Simulation summary

At the PET-OMat-S (machine-learned potential) level, Ca$_{2}$RhCuGa (space group Imm2) shows a formation energy per atom of -0.47 eV atom⁻¹.
According to vdW-DF-cx, Ga$_{3}$NPAs (space group P3m1) (pressurized to 15 GPa) has a DOS near E$_{F}$ (about ±0.2 eV) of 0.079 states/eV per atom.
According to DFT (r2SCAN), Lu2HfO5 (space group C2/c) (remark: without LO-TO splitting) has a highest Γ-point phonon frequency of 722 cm-1.
At the r2SCAN+D3(BJ) level, Y$_{4}$Sb$_{2}$S$_{3}$ (space group P$\bar{3}$m1) (same cell size and shape as Bi$_{4}$Sb$_{2}$S$_{3}$) (remark: doubtful: the gap is so narrow that the bands may be crossed or inverted) shows a calculated minimum direct energy gap of 1.053 eV.
At the hybrid DFT (HSE06) level, Zn$_{2}$Ga$_{3}$ScO$_{8}$ (space group R$\bar{3}$m) (same cell size and shape as Zn$_{2}$Ga$_{3}$AlO$_{8}$) shows a calculated bandgap of 4.89 eV.
According to SevenNet-l3i5 (machine-learned potential), Cu$_{3}$Sn$_{4}$ (space group C2/m) (same cell size and shape as Au$_{3}$Sn$_{4}$) (remark: without LO-TO splitting) has a highest Γ-point phonon frequency of 131 cm-1.
At the rVV10 level, GeTe (space group I4/m) (remark: without LO-TO splitting) shows a highest Γ-point phonon frequency of 187 cm-1. Experiment gives GeTe (rhombohedral, R3m) a highest zone-centre phonon of 122 cm⁻¹ (A1 mode, Raman).
At the PBE0+SOC level, Mg$_{2}$Zn$_{2}$S$_{3}$Te (space group Amm2) (-1.2% uniaxial strain parallel to [010]) shows a mean atomic volume of 23.4 Å³ per atom.
According to DFT (r2SCAN), ScZrV$_{2}$P$_{2}$ (space group I4mm) has a formation energy per atom of -1.22 eV atom⁻¹.
At the MACE-MPA-0 (machine-learned potential) level, orthorhombic Ti2PtRuSi2 (space group Pmn21) shows a lowest optical phonon frequency at Γ (imaginary shown as negative) of 89.49 cm-1.
At the PBEsol+SOC level, Nb$_{3}$Co$_{2}$Mg$_{3}$ (space group P$\bar{6}$2m) shows a DOS near E$_{F}$ (about ±0.2 eV) of 0.761 states/eV per atom.
At the DFT (r2SCAN) level, SrSn2S3 (space group I4/mmm) (on the lattice of CaSn2S3) shows a median energy of optical transitions of 2.078 eV.
According to DFT (r2SCAN), V$_{4}$Ir$_{6}$AlIn (space group I4/mmm) has a mass density of 14.63 g cm⁻³, an average nearest-neighbour interatomic distance of 2.642 Å, a lattice constant a of 3.976 Å, a unit-cell parameter c of 21.53 Å, an average distance from Al to its 12 nearest neighbors of 2.778 Å and an average distance from In to its 12 nearest neighbors of 2.778 Å.
At the r2SCAN50+SOC level, HgZn$_{4}$STe$_{4}$ (space group R3m) (+1% uniaxial strain parallel to [1$\bar{1}$00]) shows a mean atomic volume of 27.7 Å³ per atom.
According to r2SCAN+SOC, MgZn3Te4 (space group Amm2) has a mean atomic volume of 29.9 Å³ per atom.
According to DFT (PBEsol), InGaAlN$_{3}$ (space group P6$_{3}$mc) has a mean atomic volume of 12.4 Å³ per atom.